First-principles data

We ran LAK on rhombohedral Sc2AlInO6 [R3] (remark: doubtful: it includes the strain energy of another functional's geometry) and found that its alloy formation enthalpy from the R32 parent compounds ScInO3 and ScAlO3 is -4.502 meV/atom.